SnGe2Se3 in Cm, +4.5% shear strain between [001] and [010] by DFT-PBEsol (remark: doubtful: the gap is so narrow that the bands may be crossed or inverted) -> theoretical E_gap 0.1 eV
rutile cobalt fluoride, +4.5% shear strain between [100] and [001] by MACE-MPA-0 (machine-learned potential) -> E(ε) − E(0) 2.176 meV atom⁻¹, shear stress σs 1.264 GPa
PtPdSi2 in P21 by PET-OMat-S (machine-learned potential) -> enthalpy of formation -0.6 eV atom⁻¹
Hf3Ni2Si3 in Cmcm by PBE+SOC -> theoretical E_gap 0.0 eV